{"formula": "LaCeBr₆", "sg": "Amm2", "xc": "r²SCAN+rVV10", "net magnetic moment μ [μB per atom]": 0.0}
{"formula": "Ta₄CrMn₃", "sg": "P4/mmm", "xc": "r2SCAN", "net magnetic moment μ [μB per atom]": 0.1}
{"formula": "Ca2AgNi2V3O12", "sg": "I41/acd", "xc": "r²SCAN+U", "net magnetic moment μ [μB per atom]": 0.0}
{"formula": "Sr₂HgIrO₆", "sg": "R3̄", "xc": "r2SCAN", "net magnetic moment μ [μB per atom]": 0.0}
{"formula": "Ni₂CoFe₃(PO₄)₆", "sg": "R3", "xc": "r²SCAN+U", "net magnetic moment μ [μB per atom]": 0.6}
{"formula": "La2Zn3Al", "sg": "Fmmm", "xc": "r2SCAN", "net magnetic moment μ [μB per atom]": 0.1}
{"formula": "YNiRhIn", "sg": "F4̄3m", "xc": "r2SCAN", "net magnetic moment μ [μB per atom]": 0.1}
{"formula": "Sc5ZrIn4", "sg": "P4/mmm", "xc": "r2SCAN", "net magnetic moment μ [μB per atom]": 0.0}
{"formula": "CoSn₂", "sg": "Cmce", "xc": "r2SCAN", "net magnetic moment μ [μB per atom]": 0.0}
{"formula": "BaSr₂CoF₈", "sg": "P2/m", "xc": "r²SCAN+U", "net magnetic moment μ [μB per atom]": 0.0}
{"formula": "Ti₂V₂Mo₃", "sg": "R3̄m", "xc": "r2SCAN", "net magnetic moment μ [μB per atom]": 0.5}
{"formula": "UNi₅Ge₃", "sg": "Pnma", "xc": "r2SCAN", "net magnetic moment μ [μB per atom]": 0.0}
{"formula": "YFe₂CP", "sg": "Cmcm", "xc": "r2SCAN", "net magnetic moment μ [μB per atom]": 0.0}
{"formula": "TlMn₂S₄", "sg": "P2/m", "xc": "r2SCAN", "net magnetic moment μ [μB per atom]": 1.0}
{"formula": "Ti2NbPd9", "sg": "P4/mmm", "xc": "r2SCAN", "net magnetic moment μ [μB per atom]": 0.0}
{"formula": "AgCrUS₄", "sg": "Imma", "xc": "r2SCAN", "net magnetic moment μ [μB per atom]": 0.7}
{"formula": "trigonal Fe₃B₇O₁₃I boracite", "xc": "r²SCAN+U", "net magnetic moment μ [μB per atom]": 0.0}
{"formula": "Rb3Cu2FeCl9", "sg": "P-3m1", "xc": "r²SCAN+U", "net magnetic moment μ [μB per atom]": 0.3}
{"formula": "Mg4TiAu5", "sg": "Pmmm", "xc": "r2SCAN", "net magnetic moment μ [μB per atom]": 0.0}
{"formula": "Mn₂Pd₃", "sg": "I4/mmm", "xc": "r2SCAN", "net magnetic moment μ [μB per atom]": 0.0}
{"formula": "K₂WCl₄F₂", "sg": "C2/m", "xc": "r²SCAN+U+rVV10", "net magnetic moment μ [μB per atom]": 0.0}
{"formula": "Ba₆InSn₂", "sg": "Immm", "xc": "r2SCAN", "net magnetic moment μ [μB per atom]": 0.3}
{"formula": "C₁₂H₈CuN₄S₂", "sg": "C2/c", "xc": "r²SCAN+rVV10", "net magnetic moment μ [μB per atom]": 0.0}
{"formula": "ZrMn₆Sn₄Ge₂", "sg": "P6/mmm", "xc": "r2SCAN", "net magnetic moment μ [μB per atom]": 0.0}
{"formula": "Na₁₁Zn₂O₈", "sg": "Pmm2", "xc": "r2SCAN", "net magnetic moment μ [μB per atom]": 0.0}
{"formula": "K₂ReI₄Cl₂", "sg": "C2/m", "xc": "r²SCAN+rVV10", "net magnetic moment μ [μB per atom]": 0.0}
{"formula": "Ce6CrSi2S14", "sg": "P1", "xc": "r2SCAN", "net magnetic moment μ [μB per atom]": 0.4}
{"formula": "Li₄ThU₃Se₈", "sg": "R3̄m", "xc": "r2SCAN", "net magnetic moment μ [μB per atom]": 0.0}
{"formula": "Fe₄Co₃", "sg": "R3̄m", "xc": "r2SCAN", "net magnetic moment μ [μB per atom]": 2.4}
{"formula": "Ti₂PtCu", "sg": "I4/mmm", "xc": "r2SCAN", "net magnetic moment μ [μB per atom]": 0.0}
{"formula": "NaAgF₃", "sg": "P2₁/c", "xc": "r2SCAN", "net magnetic moment μ [μB per atom]": 0.0}
{"formula": "MgCr2S4", "sg": "P-3m1", "xc": "r²SCAN+rVV10", "net magnetic moment μ [μB per atom]": 0.9}